crystal  symmetry  method  hyperbolic spectral bandwidth Δ(ħω) [eV]  mean interband ε″ (800–2500 nm)
La3Mg4Ni4  Immm, No. 71  r²SCAN  0.00  49
YMg4Ag2  P42/mnm, No. 136  r²SCAN  0.00  45
In  Fddd, No. 70  r²SCAN  0.00  51
Mg3Ga2Al  Ibam, No. 72  r²SCAN  0.00  31
BaZn2Ge2  I4/mmm, No. 139  r²SCAN  0.00  22
Y2Ag15Zn2  R-3m, No. 166  r²SCAN  0.00  44
Au4ZnGa2  R-3m, No. 166  r²SCAN  0.00  42
Sr2AgIn8  P4/mmm, No. 123  r²SCAN  0.00  59